First-principles data

According to r²SCAN, In3BS3 (P21/m) has a magnetic moment per atom of 0.00 μB/atom.
At the r²SCAN level, MgHfN2 (R-3m) shows a magnetic moment per atom of 0.00 μB/atom.
According to r²SCAN, LiPt2Cu (P63/mmc) has a magnetic moment per atom of 0.00 μB/atom.
At the r²SCAN level, LiAgI2 (P4/mmm) shows a magnetic moment per atom of 0.00 μB/atom.
According to GGA-PBEsol, La6YTh (Fm-3m) has a magnetic moment per atom of 0.00 μB/atom.
According to r²SCAN, Li4Ni3Zn3 (R3m) has a magnetic moment per atom of 0.00 μB/atom.
At the r²SCAN level, VBO4 (I41/amd) shows a magnetic moment per atom of 0.00 μB/atom.
According to r²SCAN, NaTiO(PO4) (Cc) has a magnetic moment per atom of 0.00 μB/atom.